According to HSE06 ΔSCF on r2SCAN+rVV10 geometries, a C atom (in C3H9Al; bonded to 3 H and Al; C-Al 1.96 Å; one of 2 alike) of the adsorbed product of the step O-SiMe3* + Al2Me6 → O-Al2Me5* + SiMe4 (earlier: SiMe3(NMe2) binds at O-H and loses NMe2 as HNMe2) on α-cristobalite SiO2(101) with 4.9 single silanols per nm² (coverage 0.61 per nm²) (remark: not checked against measurements; the product may have lower forms) has a core-level C 1s binding-energy shift (relative to C bonded to 3 H and Al in gaseous Al2Me6) of -0.19 eV.
According to RPBE ΔSCF on r2SCAN+rVV10 geometries, a C atom (bonded to O and 2 C, and to Mo of the surface; C-O 1.40 Å, C-C 1.46 to 1.51 Å, C-surface Mo 2.22 Å; one of 2 alike) of intact adsorbed Ru(acac)3 on bare Mo(110) (coverage 0.65 per nm²) (remark: not checked against measurements; partly dissociated, with a bond stretched by over 18%; at best metastable, as a reacted form is lower) has a XPS chemical shift of C 1s vs. C bonded to 4 H in CH4(g) (adsorbate-free surface work function added) of -1.17 eV.
At the PBEsol ΔSCF on r2SCAN+rVV10 geometries level, a C atom (bonded to H and 2 C, and to N of the surface) of intact adsorbed RuCp2 on β-Si3N4 (0001) surface without adsorbates (adsorbate coverage of 0.67 per nm²) (remark: not checked against measurements; the surface is metastable, as it has a lower form; partly dissociated, with a bond stretched by over 18%) shows a core-level C 1s binding-energy shift (relative to C bonded to H, 2 C and Ru in gaseous RuCp2) of 1.20 eV.
At the PBEsol ΔSCF on r2SCAN+rVV10 geometries level, a C atom (in CF2; bonded to 2 F, and to C and Si of the surface) of reacted CF2 (turned into C2H3F2 (with CH3 from the slab, on Si)) on silicon (111) surface with one CH3 bonded to every outermost atom (adsorbate coverage of 0.87 per nm²) (remark: not checked against measurements; other products may be lower) shows a ΔBE(C 1s) vs. gas-phase CF2 (reference C bonded to 2 F) of -5.66 eV.
According to RPBE ΔSCF on r2SCAN+rVV10 geometries, a C atom (in C12H31MoN4, which has no bond to the surface; bonded to 3 H and C; one of 6 alike) of reacted Mo(NtBu)2(NMe2)2 (turned into C12H31MoN4 (with H from the slab, with no bond to the surface)) on Ru(0001) with 1 ML of H in fcc sites (adsorbate coverage of 0.63 per nm²) (remark: not checked against measurements; other products may be lower; the hole is probably overscreened in this small cell; a charge-transfer final state, so the main line may lie higher) has a core-level C 1s binding-energy shift (relative to C bonded to 3 H and C in gaseous Mo(NtBu)2(NMe2)2, after adding the adsorbate-free surface's work function) of 0.87 eV.
According to RPBE ΔSCF on r2SCAN+rVV10 geometries, a C atom (in C9H24HfN3; bonded to 3 H and N; one of 3 alike) of the adsorbed product of the step Hf(NEtMe)4 → Hf(NEtMe)3* + NEtMe* on bare TiN (100) substrate (adsorbate coverage of 0.86 per nm²) (remark: not checked against measurements; the product may have lower forms; the hole is probably overscreened in this small cell) has a core-level C 1s binding-energy shift (relative to C bonded to 3 H and N in gaseous Hf(NEtMe)4, a mean over 4 such atoms, after adding the adsorbate-free surface's work function) of -1.48 eV.
At the r2SCAN ΔSCF on r2SCAN+rVV10 geometries level, a C atom (bonded to 3 H and N; one of 8 alike) of intact adsorbed Ti(NMe2)4 on bare MgO (100) substrate (adsorbate coverage of 0.71 per nm²) (remark: not checked against measurements) shows a C 1s BE shift, ref. C bonded to 3 H and N in gaseous Ti(NMe2)4, averaged over 8 such atoms of -0.71 eV, an initial-state part of the C 1s shift (relative to C bonded to 3 H and N in gaseous Ti(NMe2)4, a mean over 8 such atoms) of 0.15 eV and a final-state (screening) part of the C 1s shift (relative to C bonded to 3 H and N in gaseous Ti(NMe2)4, a mean over 8 such atoms) of -0.86 eV.
At the PBEsol ΔSCF on r2SCAN+rVV10 geometries level, a C atom (bonded to H and 2 C; one of 4 alike) of intact adsorbed HfCp2Cl2 on hydroxylated monoclinic ZrO2(-111) surface (4.5 bridging OH/nm²) (adsorbate coverage of 0.75 per nm²) (remark: not checked against measurements; partly dissociated, with a bond stretched by over 18%; at best metastable, as a reacted form is lower; a bond of the surface opens) shows a core-level C 1s binding-energy shift (relative to C bonded to H, 2 C and Hf in gaseous HfCp2Cl2) of -2.32 eV.
At the RPBE ΔSCF on r2SCAN+rVV10 geometries level, a C atom (bonded to 3 H and B; one of 3 alike) of intact adsorbed BMe3 on Ir(111), with a quarter layer of O in fcc hollows (2×2) (coverage 0.98 per nm²) (remark: not checked against measurements) shows a core-level C 1s binding-energy shift (relative to C bonded to 3 H and B in gaseous BMe3, after adding the adsorbate-free surface's work function) of -2.37 eV.
At the r2SCAN ΔSCF on r2SCAN+rVV10 geometries level, a C atom (in C2H5; bonded to 3 H and C; one of 2 alike) of the adsorbed product of the step ZnEt* → Zn* + Et* (earlier: ZnEt2 dissociates at its bond to Et) on bare Al(111) (coverage 0.91 per nm²) (remark: not checked against measurements; the product may have lower forms) shows a ΔBE (C 1s, adsorbate-free surface WF added) vs. C bonded to 3 H and C in DEZn gas of -1.81 eV, an initial-state part of the C 1s shift (relative to C bonded to 3 H and C in gaseous ZnEt2, after adding the adsorbate-free surface's work function) of 0.23 eV and a final-state (screening) part of the C 1s shift (relative to C bonded to 3 H and C in gaseous ZnEt2, after adding the adsorbate-free surface's work function) of -2.04 eV.
According to HSE06 ΔSCF on r2SCAN+rVV10 geometries, a C atom (bonded to H, 2 C and Co; one of 5 alike) of intact adsorbed CoCp(CO)2 on bare, unpassivated amorphous InGaZnO4 (adsorbate coverage of 0.86 per nm²) (remark: not checked against measurements; one small patch, and a learned potential made the glass; a bond of the surface opens) has a core-level C 1s binding-energy shift (relative to C bonded to H, 2 C and Co in gaseous CoCp(CO)2) of 0.10 eV.
At the r2SCAN ΔSCF on r2SCAN+rVV10 geometries level, a C atom (in C2H6N; bonded to 3 H and N; one of 2 alike) of the adsorbed product of the step Ta(NMe2)5 → Ta(NMe2)4* + NMe2* on pristine monoclinic HfO2(-111) (adsorbate coverage of 0.76 per nm²) (remark: not checked against measurements; the product may have lower forms) shows a carbon 1s core-level binding-energy shift relative to C bonded to 3 H and N in gaseous Ta[N(CH3)2]5 of -0.59 eV, an initial-state part of the C 1s shift (relative to C bonded to 3 H and N in gaseous Ta(NMe2)5) of 0.36 eV and a final-state (screening) part of the C 1s shift (relative to C bonded to 3 H and N in gaseous Ta(NMe2)5) of -0.95 eV.
At the RPBE ΔSCF on r2SCAN+rVV10 geometries level, a C atom (bonded to 2 H, C and Ru) of intact adsorbed RuCpEt(CO)2 on clean Cu(111) (adsorbate coverage of 1.14 per nm²) (remark: not checked against measurements) shows a core-level C 1s binding-energy shift (relative to C bonded to 2 H, C and Ru in gaseous RuCpEt(CO)2, after adding the adsorbate-free surface's work function) of -0.66 eV.
According to r2SCAN ΔSCF on r2SCAN+rVV10 geometries, a C atom (in C9H15Pt; bonded to H, 2 C and Pt; one of 2 alike) of the adsorbed product of the step Pt(MeCp)Me3 → C9H15Pt* + H* (Pt(MeCp)Me3 dissociates at a C-H bond of the ring's methyl) on bare Pt(111) (coverage 0.94 per nm²) (remark: not checked against measurements; the program warned about the relaxation's electronic state; the product may have lower forms) has a core-level C 1s binding-energy shift (relative to C bonded to H, 2 C and Pt in gaseous Pt(MeCp)Me3, which has several such atoms, after adding the adsorbate-free surface's work function) of 0.20 eV, an initial-state part of the C 1s shift (relative to C bonded to H, 2 C and Pt in gaseous Pt(MeCp)Me3, which has several such atoms, after adding the adsorbate-free surface's work function) of 2.50 eV and a final-state (screening) part of the C 1s shift (relative to C bonded to H, 2 C and Pt in gaseous Pt(MeCp)Me3, which has several such atoms, after adding the adsorbate-free surface's work function) of -2.30 eV.
According to PBEsol ΔSCF on r2SCAN+rVV10 geometries, a C atom (bonded to 2 H, O and C; one of 4 alike) of intact adsorbed Si(OEt)4 on clean, distorted cubic TaN(100) surface (adsorbate coverage of 0.65 per nm²) (remark: not checked against measurements; the thin slab distorts; the surface is metastable, as it has a lower form; the slab is probably too thin, so it may be 0.4 eV off; the hole is probably overscreened in this small cell) has a core-level C 1s binding-energy shift (relative to C bonded to 2 H, O and C in gaseous Si(OEt)4, after adding the adsorbate-free surface's work function) of -1.26 eV.
According to r2SCAN ΔSCF on r2SCAN+rVV10 geometries, a C atom (bonded to 2 C and N) of intact adsorbed aniline on α-Al2O3(1-102) after hydroxylation, with 4.1 OH/nm² in terminal and 4.1 OH/nm² in bridging positions (adsorbate coverage of 0.82 per nm²) (remark: not checked against measurements) has a ΔBE(C 1s) vs. C bonded to N and 2 C in C6H5NH2(g) of -0.46 eV, an initial-state part of the C 1s shift (relative to C bonded to N and 2 C in gaseous aniline) of 0.57 eV and a final-state (screening) part of the C 1s shift (relative to C bonded to N and 2 C in gaseous aniline) of -1.03 eV.
At the r2SCAN ΔSCF on r2SCAN+rVV10 geometries level, a C atom (in C2H6Al; bonded to 3 H and Al; C-Al 2.00 Å) of the adsorbed product of the step O-H* + AlMe3 → O-AlMe2* + CH4 on hydroxylated β-Ga2O3(010), with 5.8 terminal OH and 5.8 bridging OH per nm² (coverage 0.73 per nm²) (remark: not checked against measurements; the product may have lower forms) shows a C 1s binding energy shift relative to C bonded to 3 H and Al in gas-phase trimethylaluminum of -1.82 eV, an initial-state shift ΔE_init(C 1s) relative to C bonded to 3 H and Al in a free AlMe3 molecule of -0.87 eV and a final-state effect on the carbon 1s binding-energy shift relative to carbon bonded to 3 H and Al in gas-phase TMA of -0.95 eV.
According to PBEsol ΔSCF on HSE06 geometries, a C atom (bonded to 1 O at 1.40 Å and 3 C at 1.63 to 1.67 Å; bonded to the added O; 0.9 Å into the 4H-SiC from the interface at the Si face (0001) of 4H-SiC) at a regular C-C bond with added O (charge 0; 0.5 Å into the 4H-SiC from the interface at the Si face (0001) of 4H-SiC) in a stack of SiO2 on the {0001} faces of 4H-SiC (structural model 4) (remark: atoms' shifts narrowly missed their lab check; one small model of the interface; a bond of the stack has broken; the named bond stays whole, and another breaks) has a C 1s core-level shift (CLS) referenced to the average binding energy inside the 4H-SiC with the defect absent of 4.03 eV, an initial-state component of the C 1s binding-energy shift, referenced to the average peak position inside pristine 4H-SiC of 3.64 eV and a core-hole relaxation contribution to the C 1s chemical shift vs. the defect-free 4H-SiC interior average of 0.39 eV.
According to PBEsol ΔSCF on r2SCAN+rVV10 geometries, a C atom (bonded to 3 H and Si, and to Al of the surface) of intact adsorbed SiMe3(NMe2) on AlN(0001) with 3/4 ML of F (1 ML = one per top-layer Al atom) (adsorbate coverage of 1.00 per nm²) (remark: not checked against measurements; the slab has an unscreened polarization field; a bond of the surface opens) has a C 1s core-level shift relative to C bonded to 3 H and one Si in gas-phase SiMe3(NMe2) of 0.62 eV.
According to r2SCAN ΔSCF on r2SCAN+rVV10 geometries, a C atom (bonded to 3 H and C; one of 2 alike) of intact adsorbed acetylacetone (enol) on bare bixbyite In2O3(111) (coverage 0.56 per nm²) (remark: not checked against measurements; at best metastable, as a reacted form is lower) has a C 1s core-level shift relative to C bonded to 3 H and C in gas-phase Hacac, averaged over 2 such atoms of -1.37 eV, an initial-state part of the C 1s shift (relative to C bonded to 3 H and C in gaseous Hacac, a mean over 2 such atoms) of -0.23 eV and a final-state (screening) part of the C 1s shift (relative to C bonded to 3 H and C in gaseous Hacac, a mean over 2 such atoms) of -1.14 eV.
According to r2SCAN ΔSCF, silicon-site cobalt in 4H-SiC (4H polytype, charge +1, on the Si site with 4 C at 1.89 to 1.90 Å, atom: C with 1 Co at 1.88 Å and 3 Si at 1.91 Å, 1.9 Å from the defect) (remark: such values missed their lab check) has a C 1s core-level shift relative to the same site in the perfect crystal of 0.77 eV, a C 1s binding energy minus its site-averaged value in the defect-free lattice of 0.80 eV, an initial-state C 1s binding-energy shift with respect to the corresponding site in the pristine crystal of 1.29 eV and a final-state term of the C 1s CLS (referenced to the equivalent site in the defect-free bulk) of -0.52 eV.
At the r2SCAN ΔSCF on r2SCAN+rVV10 geometries level, a C atom (bonded to 3 H and N; one of 6 alike) of intact adsorbed HfCp(NMe2)3 on bare Cu2O (111) substrate (adsorbate coverage of 0.81 per nm²) (remark: not checked against measurements; another termination may be more stable; the surface is metastable, as it has a lower form; partly dissociated, with a bond stretched by over 18%) shows a C 1s core-level shift (CLS) from the C site with 3 H and one N as bonded neighbors in gas-phase Hf(C5H5)(NMe2)3 of -0.52 eV, an initial-state C 1s CLS (ref.: C bonded to 3 H and N in gas-phase HfCp(NMe2)3) of 1.12 eV and a relaxation contribution to the C 1s XPS chemical shift relative to carbon bonded to 3 H and one N in gas-phase tris(dimethylamido)cyclopentadienylhafnium of -1.64 eV.
At the CCSD(T) with a fixed core hole on r2SCAN+rVV10 geometries level, a C atom (bonded to 3 H and N; one of 2 alike) of gaseous ethyldimethylamine (NEtMe2) (isolated molecule) shows a ΔBE(C 1s) vs. gas-phase CH4 (reference C bonded to 4 H) of 0.37 eV.
At the r2SCAN ΔSCF on r2SCAN+rVV10 geometries level, a C atom (bonded to 3 F and C; one of 2 alike) of intact adsorbed hexafluoroacetylacetone (enol) on p(2×2) asymmetric-dimer reconstruction of clean Ge(100) (adsorbate coverage of 0.78 per nm²) (remark: not checked against measurements; less sure, as electrons probably drifted into a level that the hole pulls down) shows a C 1s core-level shift relative to C bonded to 3 F and C in gas-phase Hhfac, averaged over 2 such atoms of -2.43 eV and a final-state (screening) part of the C 1s shift (relative to C bonded to 3 F and C in gaseous Hhfac, a mean over 2 such atoms) of -1.74 eV.
According to HSE06 ΔSCF on r2SCAN+rVV10 geometries, a C atom (in C3H9Si; bonded to 3 H and Si; one of 3 alike) of reacted SiMe3Cl (split into C3H9FSi (with F from the slab, with no bond to the surface) and Cl (on Ga)) on GaN(10-10), with one F on each top Ga and one H on each top N (adsorbate coverage of 1.01 per nm²) (remark: not checked against measurements; other products may be lower) has a ΔBE(C 1s) vs. C bonded to 3 H and 1 Si in Me3SiCl(g) of -0.21 eV.
According to HSE06 ΔSCF on r2SCAN+rVV10 geometries, a C atom (bonded to O and 2 C) of intact adsorbed hexafluoroacetylacetone (enol) on bare In0.5Ga0.5As (110) substrate (adsorbate coverage of 0.69 per nm²) (remark: not checked against measurements; the alloy is an ordered stand-in; less sure, as electrons probably drifted into a level that the hole pulls down) has a ΔEB(C 1s) vs. C bonded to O and 2 C in Hhfac(g) (heavy-neighbor distances 1.23, 1.43 and 1.54 Å) of -3.64 eV.
At the RPBE ΔSCF on r2SCAN+rVV10 geometries level, a C atom (in C3H9Si; bonded to 3 H and Si, and to Ta of the surface; one of 2 alike) of reacted SiHMe3 (split into C3H9Si (on Ta) and H (on Ta)) on clean Ta(110) (adsorbate coverage of 0.81 per nm²) (remark: not checked against measurements; other products may be lower) shows a core-level C 1s binding-energy shift (relative to C bonded to 3 H and Si in gaseous SiHMe3, after adding the adsorbate-free surface's work function) of -1.30 eV.
According to RPBE ΔSCF on r2SCAN+rVV10 geometries, a C atom (bonded to H, 2 C and Ru, and to W of the surface) of intact adsorbed (benzene)(1,3-cyclohexadiene)ruthenium on bare W(110) (coverage 0.88 per nm²) (remark: not checked against measurements; partly dissociated, with a bond stretched by over 18%) has a core-level C 1s binding-energy shift (relative to C bonded to H, 2 C and Ru in gaseous Ru(C6H6)(chd), a mean over 6 such atoms, after adding the adsorbate-free surface's work function) of -1.07 eV.
According to HSE06 ΔSCF on r2SCAN+rVV10 geometries, a C atom (in C2H6N; bonded to 3 H and N; one of 2 alike) of the adsorbed product of the step SiH(NMe2)3 → SiH(NMe2)2* + NMe2* on clean wurtzite ZnO(10-10) (adsorbate coverage of 0.75 per nm²) (remark: not checked against measurements; the product may have lower forms) has a chemical shift ΔEb of the C 1s core level relative to C with 3 H and one N as bonded neighbours in an isolated HSi(NMe2)3 molecule of -1.00 eV.
At the r2SCAN ΔSCF on r2SCAN+rVV10 geometries level, a C atom (in CH3; bonded to 3 H, and to P of the surface) of reacted InMe3 (split into C2H6In (on In and P) and CH3 (on P)) on bare InP(110) (coverage 0.68 per nm²) (remark: not checked against measurements; other products may be lower) shows a shift in carbon 1s binding energy from that of carbon bonded to 3 H and In in trimethylindium vapour of 0.25 eV, an initial-state contribution to the C 1s core-level binding-energy shift relative to C bonded to 3 H and In in gaseous InMe3 of 1.77 eV and a relaxation contribution to the C 1s BE shift relative to C bonded to 3 H and In in the free InMe3 molecule of -1.52 eV.
At the PBEsol ΔSCF on r2SCAN+rVV10 geometries level, a C atom (in C2H6Al; bonded to 3 H and Al, and to Pd of the surface) of the adsorbed product of the step AlMe3 → AlMe2* + Me* on bare Pd(111) (coverage 0.95 per nm²) (remark: not checked against measurements; the product may have lower forms) shows a ΔBE(C 1s) vs. C bonded to 3 H and Al in AlMe3(g) (adsorbate-free surface work function added) of -0.69 eV.
According to r2SCAN ΔSCF on r2SCAN+rVV10 geometries, a C atom (in C5H7O2; bonded to H and 2 C) of reacted acetylacetone (enol) (split into C5H7O2 (on Y) and H (on O)) on hydroxylated bixbyite Y2O3(111) substrate with 3.1 × 10¹⁴ bridging OH groups/cm² (adsorbate coverage of 0.52 per nm²) (remark: not checked against measurements; other products may be lower) has a C 1s BE shift (ref. C bound to H and 2 C in Hacac vapor) of -1.55 eV, an initial-state part of the C 1s shift (relative to C bonded to H and 2 C in gaseous Hacac) of -0.41 eV and a final-state (screening) part of the C 1s shift (relative to C bonded to H and 2 C in gaseous Hacac) of -1.14 eV.